DFT results

PBEsol on HSE06 geometries gives a gold dopant on an aluminum site (Au_{Al}) in aluminum nitride (charge +2, spin 1, about C3v symmetry, nucleus: Al with 4 N at 1.87 to 1.96 Å, 3.11 Å from the atom with the most spin, mean of 3 alike) (remark: the isotropic part lacks core polarization) a ²⁷Al isotropic hyperfine coupling constant of 1.52 MHz and a ²⁷Al dipolar hyperfine coupling b (A∥ = a_iso + 2b) of 0.49 MHz. PBEsol on HSE06 geometries predicts that the hydrogen-zirconium pair (H_{i}–Zr_{Al}) in α-alumina (charge -2, spin 1, about C3 symmetry, nucleus: Al with 6 O at 1.84 to 1.98 Å, 4.77 Å from the atom with the most spin, mean of 3 alike) (remark: not a gapped ground state in this method; the isotropic part lacks core polarization) has a ²⁷Al isotropic hyperfine coupling constant of 10.1 MHz and a ²⁷Al dipolar hyperfine coupling b (A∥ = a_iso + 2b) of 0.28 MHz.